Computed values

Q: What does r2SCAN give for In3SbSeS (space group Cmcm) (remark: doubtful: the cell and its end members may not have kept one structure)?
A: The ΔH<sub>mix</sub> relative to In<sub>3</sub>SbSe<sub>2</sub> (I4/mmm) and In<sub>3</sub>SbS<sub>2</sub> (I4/mmm) is 0.297 meV per atom.

Q: What does PBEsol give for In<sub>6</sub>Sb<sub>2</sub>Se<sub>3</sub>S (space group #38) (remark: doubtful: the cell and its end members may not have kept one structure)?
A: The ΔH<sub>mix</sub> relative to In<sub>3</sub>SbSe<sub>2</sub> (I4/mmm) and In<sub>3</sub>SbS<sub>2</sub> (I4/mmm) is 1.389 meV per atom.

Q: What does AM05 give for In6Sb2SeS3 (space group Amm2) (remark: doubtful: it includes the strain energy of another functional's geometry)?
A: The ΔH<sub>mix</sub> relative to In<sub>3</sub>SbSe<sub>2</sub> (I4/mmm) and In<sub>3</sub>SbS<sub>2</sub> (I4/mmm) is 1.134 meV per atom.